1. non-crystalline Ga-Zn oxide of metal composition Ga:Zn = 1:5, Zn atom (bonded to 4 O; 3.66 Å from the defect) at an O vacancy holding one H (charge +1; as H on metal; the missing O was bonded to 1 Ga and 3 Zn; nearest metals Zn at 1.9 Å, Ga at 2.0 Å, Zn at 2.0 Å, Zn at 2.4 Å and Zn at 3.1 Å): LAK on r2SCAN geometries (remark: such values missed their lab check; a learned potential made the glass) ⁶⁷Zn quadrupole coupling constant (C_Q) 24.7 MHz
2. amorphous InGaZnO_x (In/Ga/Zn molar ratio 1/3/6), Zn atom (bonded to 4 O; 3.22 Å from the defect) at an O vacancy holding two H (charge +2; as one H on metal and a hydroxyl; the missing O was bonded to 2 Ga and 1 Zn; nearest metals Ga at 1.8 Å, Ga at 1.9 Å, Zn at 2.6 Å, Zn at 3.2 Å and Ga at 3.4 Å): LAK on r2SCAN geometries (remark: such values missed their lab check; a learned potential made the glass) ⁶⁷Zn quadrupole coupling constant (C_Q) -27.5 MHz
3. non-crystalline Ga-Zn oxide of metal composition Ga:Zn = 1:2, Zn atom (bonded to 4 O; 3.42 Å from the defect) at interstitial H (charge -1; as H on metal; nearest metals Ga at 1.6 Å, Ga at 2.4 Å, Zn at 3.0 Å, Zn at 3.2 Å and Zn at 3.3 Å): HSE06 on r2SCAN geometries (remark: such values missed their lab check; a learned potential made the glass; usually not the lowest form at this charge; includes a lasting rearrangement of the glass) ⁶⁷Zn quadrupole coupling constant (C_Q) 15.5 MHz
4. non-crystalline In-Zn oxide of metal composition In:Zn = 1:2, Zn atom (bonded to 4 O; 3.24 Å from the defect) at interstitial H (charge -1; as H on metal; nearest metals Zn at 1.6 Å, Zn at 1.7 Å, Zn at 3.2 Å, Zn at 3.2 Å and Zn at 3.2 Å): r²SCAN (remark: such values missed their lab check; a learned potential made the glass; usually not the lowest form at this charge) ⁶⁷Zn quadrupole coupling constant (C_Q) 29.5 MHz, asymmetry parameter η of the electric field gradient tensor 0.23